Calculated properties

gas-phase dissociation Ti(OMe)4(OMe2) → Ti(OMe)3(OMe2) + OCH3
functional: r²SCAN-D4//ωB97X-D3(BJ)
remark: not checked against measurements
bond cleavage energy at 0 K: 4.11 eV